Computed values

DFT-r2SCAN run on zinc-blende ZnS (F-43m), interstitial H, charge -1, C2v symmetry, local vibrational mode: the highest of 3 finished: change in harmonic wavenumber upon deuteration at the defect's H site = -370.5 cm^-1, harmonic H/D frequency ratio with the defect's H replaced by D = 1.406